{"compound": "O vacancy with added 2 F near the interface of SiO2 on Si0.5Ge0.5(001) strained to Si", "system": "0.3 Å into the Si0.5Ge0.5 from interface 1", "method": "hybrid DFT (HSE06)", "remark": "one site in one model; not checked against measurements", "binding energy (positive if bound) relative to 2 separate atoms of interstitial F 8.4 Å into the Si0.5Ge0.5 (Fermi level at the VBM of Si0.5Ge0.5) [eV]": 3.82, "binding energy (positive if bound) relative to 2 separate atoms of interstitial F 8.4 Å into the Si0.5Ge0.5 (Fermi level at mid-gap of Si0.5Ge0.5) [eV]": 4.52, "binding energy (positive if bound) relative to 2 separate atoms of interstitial F 8.4 Å into the Si0.5Ge0.5 (Fermi level at the CBM of Si0.5Ge0.5) [eV]": 3.78}